Calculated properties

formula; case; theory; remark; ²⁷Al Fermi contact coupling A_iso [MHz]; ²⁷Al anisotropic hyperfine constant b (A∥ = a + 2b) [MHz]
AlN; (S_N + V_N) complex, charge -1, spin 1/2, about C1 symmetry, nucleus: Al with 2 N at 1.97 to 2.00 Å, 1 S at 2.33 Å and 1 Al at 2.45 Å, 2.81 Å from the atom with the most spin; HSE; the isotropic part lacks core polarization; -27.4; 12.0
theta-Al2O3; (Ga_Al + Mg_Al) complex, charge 0, spin 1/2, on the Al site with 4 O at a mean 1.77 Å and the Al site with 6 O at a mean 1.93 Å, about C1 symmetry, nucleus: Al with 6 O at 1.87 to 1.97 Å, 1.97 Å from the atom with the most spin; DD-PBE0 on HSE06 geometries; "HSE06, which gave the structure, may spread the hole too far; the isotropic part lacks core polarization"; -15.2; 1.16